Simulation summary

| compound | space group | case | method | calculated band gap [eV] |
|---|---|---|---|---|
| NbNi2Al3 | P4/mmm | (110) surface, 6.0 Å film | TM | 0.00 |
| NbZnGa | P4/nmm | (100) surface, 9.2 Å film | HISS | 0.00 |
| Cd$_4$BeSTe$_4$ | Cm | - | HSE06 | 1.33 |
| MgCu$_5$ | - | slab model of the (110) surface, ~10 Å thick ({311} of the parent cubic lattice) | GGA-PBEsol | 0.00 |